Computed values

Calculations on Y2ZrAl6 [P6/mmm] (on the lattice of Sc2ZrAl6) with WC yield a density of states within about 0.2 eV of the Fermi level of 0.311 states/eV per atom.